First-principles data

At the r2SCAN ΔSCF on HSE06 geometries level, an O atom (bonded to 1 H at 0.98 Å, 1 Si at 1.66 Å and 1 Hf at 2.35 Å; bonded to the added H; 0.7 Å into the amorphous SiO2 from the interface) at interstitial H (charge +1; 0.9 Å into the amorphous SiO2 from the interface) in a stack of amorphous HfO2/amorphous SiO2 heterostructure (remark: atoms' shifts narrowly missed their lab check; one small model of the interface; includes this model's interface dipole) shows an oxygen 1s binding energy minus its average over the interior of the amorphous HfO2 lacking the defect of 3.12 eV. According to LAK on r2SCAN geometries, an In atom (bonded to 5 O; 3.02 Å from the defect) at interstitial H (charge +1; as a hydroxyl; nearest metals Zn at 2.4 Å, In at 2.6 Å, In at 2.7 Å, Zn at 2.9 Å and Zn at 3.0 Å) in amorphous oxide with a metal composition of In:Ga:Zn = 1:1:2 (remark: such values missed their lab check, which had only other elements; a learned potential made the glass) has a QCC C_Q for In-115 of 213 MHz. At the PBEsol on HSE06 geometries level, the boron-vacancy pair (B_Mg–V_O) in MgO (charge +2, spin 1/2, about Cs symmetry, nucleus: O with 6 Mg at 2.08 to 2.13 Å, 2.08 Å from the atom with the most spin, mean of 2 alike) shows a ¹⁷O A_iso of -19.7 MHz, a ¹⁷O anisotropic hfi parameter (A∥ − a)/2 of -3.17 MHz, a ¹⁷O nuclear quadrupole coupling e²Qq/h of -0.49 MHz and a ∫(ρ↑ − ρ↓) dV over the atom's Voronoi cell of 0.023 electrons. At the HSE06 ΔSCF level, a Si atom (bonded to 3 Si at 2.30 to 2.42 Å; 2.5 Å from the defect's centre; 2.3 Å into the Si from the interface) at a Si vacancy with added 2 H (charge -1; spin moment 1 μB; 3.4 Å into the Si from the interface) in a stack of (001)Si/SiO2 structure (model no. 3) (remark: atoms' shifts narrowly missed their lab check; one small model of the interface; the mean of any spin-split line; the frozen core made Si's shifts 12% too large in test molecules) shows a Si 2p BE shift (zero at the mean line inside defect-free Si) of -1.17 eV. According to HSE06 ΔSCF, a Ge atom (bonded to 4 Si at 2.38 to 2.40 Å; 3.9 Å from the defect's centre; 0.7 Å into the Si0.5Ge0.5 from the interface) at a Si vacancy (charge 0; 2.0 Å into the Si from the interface) in a stack of pseudomorphic Si0.5Ge0.5 on Si(001) (remark: atoms' shifts narrowly missed their lab check; one small model of the interface) has a defect-induced shift in the Ge 2p binding energy of the same atom of -0.10 eV. At the HSE06 ΔSCF on r2SCAN+rVV10 geometries level, a surface O atom (bonded to H and Si, and to Mn of the adsorbate; level with the adsorbate-free surface's top heavy atom) beside the adsorbed product of the step O-Mn(EtCp)* + H2O → O-Mn(OH)* + EtCpH (earlier: Mn(EtCp)2 binds at O-H and loses EtCp as EtCpH) on α-cristobalite SiO2(101) with 4.9 Q³ silanols/nm² (adsorbate coverage of 0.61 per nm²) (remark: its lab check passed, but had no case like this; the product may have lower forms) shows an E_B(O 1s) (adsorbate-free surface E_vac = 0, calibrated to one experimental line) of 539.65 eV and a binding energy offset of the oxygen 1s photoemission peak from the substrate's own peak of 1.70 eV. At the r2SCAN meta-GGA level, osmium at the coincidence-lattice interface of copper (111) with the (0001) face of β-phase Si3N4 (interfacial solute density of one atom per 0.50 nm², 9:1 surface cells in coincidence at 0°, Si3N4 side strained by -0.3% and -0.3%) (remark: not checked against measurements; an idealized interface, with no sites tried inside the Si3N4; the conductor would break within itself first; the fracture surfaces are metastable) shows an E_seg^FS, solute from a bulk substitutional site in Cu to the Cu fracture surface (negative = binding) of 0.09 eV. At the TASK level, a regular As–As bond with an extra H near the interface of As-terminated GaAs(001) capped by Al2O3 (d = 1.0 Å into GaAs, interface 1: upper As-term. GaAs(001)/Al2O3) (remark: one site in one model; one charge is only metastable; the same calculation in HSE06 missed its lab check) shows a 0/-1 trap level above the GaAs valence band edge of -0.03 eV. At the RPBE level, a single lead adatom on the bare NiSi(010) surface indexed in the Pnma setting with b as the smallest lattice parameter (remark: the same calculation in r2SCAN+rVV10 missed its lab check on barriers; probably depends on the cell's size; the thin slab distorts; the surface is metastable, as it has a lower form) shows a ΔE_hop, second easiest direction of 0.570 eV. At the r2SCAN-D4//ωB97X-D3(BJ) level, the gas-phase insertion reaction of SiCl2 with CrO2Cl2 giving CrO2(SiCl3)Cl (remark: the same calculation in ωB97M-V missed its lab check on transition metals' reaction enthalpies; a species has a lower, rearranged form) shows a reaction enthalpy ΔH_r (298 K) of -172.3 kJ/mol. According to r2SCAN+rVV10//rev-vdW-DF2, CH3CH(CH3)OH* → CH3CH(CH3)O* + H* on ethylbenzene-precovered Mo(110) (1.7 molecules/nm²) (1.75 nm² cell, PhEt: ethylbenzene) (remark: the same calculation in rev-vdW-DF2 missed its lab check on clean surfaces' barriers; the search may have missed a lower arrangement of the layer; any barrier to entering the layer is left out) has a transition-state level on the energy profile, with the gas-phase reactant as zero of -0.67 eV. At the r2SCAN ΔSCF level, the gallium-oxygen pair (Ga_As–O_As) in GaAs (charge -1, atom: Ga with 4 Ga at 2.34 to 2.41 Å, part of the defect) (remark: such values missed their lab check, which had only other elements; one k-point can split like atoms by about 0.3 eV) shows a Ga 2p XPS chemical shift relative to the defect-free host of -1.84 eV, a Ga 2p initial-state CLS vs. defect-free bulk of -1.45 eV and a final-state term of the Ga 2p CLS (referenced to the defect-free bulk) of -0.39 eV. According to r2SCAN meta-GGA, a Zn atom (bonded to 5 O at 1.93 to 2.28 Å) in amorphous Ga-Zn oxide (Ga:Zn = 2:1) (defect-free, quenched sample 5) (remark: such values missed their lab check; a learned potential made the glass; the sign means little, as η is near 1) has a C_Q(⁶⁷Zn) of -33.4 MHz and a η_Q of 0.97. According to r2SCAN meta-GGA, O-deficient, Sc-doped monoclinic ZrO2 (P21/c), 12.5% of cation sites holding Sc and 3.12% of O sites empty for charge neutrality (film constrained in plane to the (111) net of the polar phase, biaxially strained by +2%, own lowest-energy orientation, alloy modeled by one Zr28Sc4O62 SQS) (remark: not checked against measurements) has a shortest pseudocubic lattice parameter of 5.004 Å, a second-longest pseudocubic lattice parameter of 5.150 Å and a largest of the three pseudocubic cell lengths of 5.341 Å. According to ωB97M-V/SMD//B3LYP-D4, NH2O⁻-mediated Si–Si scission of SiH3-SiH3 (a cluster representing silicon) in aqueous medium (3 extra explicit H2O, [etchant] = 1 M, associative pathway) (remark: this method missed its lab check; in ωB97M-V/SMD it lies below a neighboring minimum, so is no barrier from that side; the vibrations don't confirm a saddle) has a Gibbs energy of the second transition state relative to the separated reactants (Si-O forms and Si-Si breaks, 25 °C) of 32.7 kJ/mol. At the rev-vdW-DF2 level, the band of the antisymmetric Ge-H stretch of GeH2 bonded to two Ge (one mode per cell) at the reacting site after the step Ge2H6(g) → Ge2H5* + H* (at the two atoms of one dimer (bare Si and bare Ge)) on Si(001)-2×1 with all other surface sites capped by H (cell area 2.4 nm²) (remark: not checked against measurements; the product may have lower forms) shows an absolute IR intensity A per cell (E-field perpendicular to the surface) of 3.4 km/mol. According to RPBE on r2SCAN geometries, titanium substituting for silicon in Pd2Si (#189) (lowest of the nonequivalent sites, elemental-reference or zero-vacancy-energy bounds for the rich limits, equilibrium with other compounds disregarded) (remark: not checked against measurements) has a dissolution energy of Ti from bulk Ti (Pd-rich) of -1.45 eV and a dissolution energy of Ti from bulk Ti (Si-rich) of 0.53 eV. According to unimolecular rate theory on ωB97M-V//PBE0-D3(BJ), gaseous CH3C(CH2)CH3 (N2 bath gas at 100 Pa, reactant at 10 Pa) (remark: this method missed its lab check on main-group rates; faster routes may be missing) has a log10(k_max / s⁻¹) for total one-step unimolecular decomposition at 100 °C, with k_max an upper bound of -34.8, a log10(k_max / s⁻¹) for total one-step unimolecular decomposition at 200 °C, with k_max an upper bound of -23.9, a log10(k_max / s⁻¹) for total one-step unimolecular decomposition at 300 °C, with k_max an upper bound of -16.7 and a log10(k_max / s⁻¹) for total one-step unimolecular decomposition at 400 °C, with k_max an upper bound of -11.6. According to r2SCAN+rVV10, a C atom (in C5H7O2, which has no bond to the surface; bonded to 3 H and C; one of 2 alike) of reacted acetylacetone (enol) (split into C5H7O2 (with no bond to the surface) and H (on N)) on NH2/H-terminated GaN(10-10) (one NH2 on each top-layer Ga, one H on each top-layer N) (adsorbate coverage of 1.01 per nm²) (remark: other products may be lower) has an interatomic distance between bonded C and H atoms of 1.09 Å, a carbon–carbon bond length of 1.51 Å and a perpendicular height above the outermost heavy atom of the adsorbate-free substrate of 2.7 Å. At the rev-vdW-DF2 level, solid Fe(C16H22Si2) (C16H22Si2 has SMILES C=C([Si](C)(C)[c-]1cccc1)[Si](C)(C)[c-]1cccc1) (molecular crystal, sp. gr. P21/c, Z(primitive) = 4) shows a density of 1.398 g/cm³ and a length of the unique-axis lattice vector of 12.983 Å. At the ωB97M-V//ωB97X-D3(BJ) level, the gas-phase ligand-exchange reaction SiH3N(CH3)2 + TiCl4 → SiH2ClN(CH3)2 + TiHCl3 shows an Eckart transmission coefficient for the highest-energy transition state at 100 °C of 1, an Eckart transmission coefficient for the highest-energy transition state at 200 °C of 1, an Eckart transmission coefficient for the highest-energy transition state at 300 °C of 1 and an Eckart transmission coefficient for the highest-energy transition state at 400 °C of 1. According to ωB97M-V/SMD//B3LYP-D4, the third intermediate in the aqueous cleavage of the Si-O bond of Si(OSiH3)F2-OSiH3 (a cluster model of SiO2) by HF2⁻ (4 further explicit waters, etchant at 1 mol/L, associative path; at this point: adduct) has a Wiberg bond index (WBI) for the Si-O bond to the departing group of 0.38, an IAO-derived charge of the silicon center of 1.96 e and a q_IAO(leaving O) of -0.85 e. At the r2SCAN on HSE06 geometries level, niobium substituting for zirconium in baddeleyite (ZrO2) (charge 0, spin 1/2, about C1 symmetry, nucleus: O with 1 Nb at 2.00 Å and 2 Zr at 2.10 to 2.15 Å, 2.0 Å from the atom with the most spin) (remark: in a test radical the isotropic part was over 25% off the all-electron value) shows a ¹⁷O A_iso of 0.90 MHz and a ¹⁷O anisotropic hfi parameter (A∥ − a)/2 of -3.33 MHz. At the harmonic transition-state theory on optB88-vdW//rev-vdW-DF2 level, the reaction N2O* → N2* + O* on Ru(0001) precovered with 2.9 CH2CHCH2 per nm² (1.02 nm² cell) (remark: the same calculation in rev-vdW-DF2 missed its lab check on clean surfaces' barriers) shows a log10(k_1/s⁻¹), forward step, T = 200 °C of 12.2, a log10(k_1/s⁻¹), forward step, T = 300 °C of 12.4, a log10(k_1/s⁻¹), forward step, T = 400 °C of 12.6, a log10 of the reverse rate coefficient in s⁻¹ per surface site at 300 °C, for unit coverages of the reacting species of -12.5 and a log10 γ (reaction probability per gas-phase collision with the surface, no blocking by the layer, 300 °C) of 0.0. According to PBEsol on r2SCAN geometries, Mn interstitial in hydrogenated amorphous silicon carbonitride (a-SiCN:H, 39 at.% H) (ensemble mean over amorphous models, lowest-energy site in each) (remark: not checked against measurements; the glass is a bond-switching model; charge or spin leaves the guest in some cells; this method may prefer other sites; inside a band) has a (3+/2+) thermodynamic transition level above the valence band edge of -1.06 eV. According to HSE06 hybrid DFT, iridium substituting for zinc in ordered Mg0.5Zn0.5Se (#115) (alloy with ordered site occupancies) (remark: spin-orbit coupling matters here, and is left out; less sure for a partly filled d or f shell; a charge may not be stable; the host's gap may be too narrow) has a (2+/+) thermodynamic transition level above the valence band edge of 0.28 eV and a (2+/+) thermodynamic transition level below the conduction band edge of 2.67 eV. According to r2SCAN meta-GGA, the nitrogen-vacancy pair (N_C–V_C) in 4H-SiC (C h site and C k site, spin polarization 0 μB at q=+1, 1 μB at q=0, metastable atomic arrangement at q=+1) (remark: this method missed its lab check) has a (+/0) thermodynamic transition level above the valence band edge of 1.25 eV and a (+/0) thermodynamic transition level below the conduction band edge of 1.36 eV. At the r2SCAN+rVV10 level, a shorted capacitor of polar (Pca21) Hf0.5Zr0.5O2 (111) between Ru(0001) electrodes (6 cation planes thick, ordered alloy, hcp Ru strained to fit the film, abrupt single-domain model, polarization counted from cubic fluorite, with V in place of all the outermost cations and 1/2 O added for each outermost cation at its top interface, polarized away from the top interface) (remark: the same calculation in HSE06 missed its lab check; sensitive to spin) shows an electron Schottky barrier height with polarization pointing away from the interface of 2.05 eV, an n-type SBH (polarization into the interface) of 2.08 eV, a Φ_p (P pointing away from the interface) of 2.49 eV and a Φ_p (P pointing toward the interface) of 2.46 eV. According to DD-r2SCAN, F on O's site next to In on Hf's site in monoclinic HfO2 (P21/c) (on the O site with 3 Hf neighbours at a mean 2.08 Å, net spin 1 μB at charge -1 and 0 μB at charge -2) (remark: one charge is never the lowest (negative U); it has rearranged away from the named sites; the host also self-traps holes; such values missed their lab check) has a vertical transition energy for radiative hole capture, initial charge state -2 of 2.84 eV. At the r2SCAN ΔSCF on r2SCAN+rVV10 geometries level, an O atom (bonded to H, and to 3 Co of the surface) of intact adsorbed OH on bare Co(0001) (coverage 1.19 per nm²) shows a binding energy of the O 1s photoemission line (zero at the Fermi level, calibrated using one measured line) of 531.60 eV. At the HSE06 hybrid DFT level, osmium on a lattice site in diamond (C) (charge -1, spin 1/2, about C3v symmetry, nucleus: C with 4 C at 1.54 to 1.56 Å, 3.08 Å from the atom with the most spin, mean of 3 alike) shows a smallest-magnitude principal component of the carbon-13 HFC tensor of 12.9 MHz, a middle principal component of the carbon-13 HFC tensor (ordered by magnitude) of 12.9 MHz, a ¹³C hyperfine tensor eigenvalue with the largest absolute value of 14.6 MHz and a core contribution to A_iso(¹³C) of 0.12 MHz. At the r2SCAN+rVV10 on r2SCAN geometries level, cleavage fracture on (101) planes in TiO2 (#141) (anatase polymorph, O/O terminations, fracture plane between atomic planes 1.18 Å apart) (remark: not checked against measurements; may depend on the slab's thickness) shows a relaxed work of separation W_sep in the 1×1 surface cell (both surfaces combined) of 1.749 J/m2.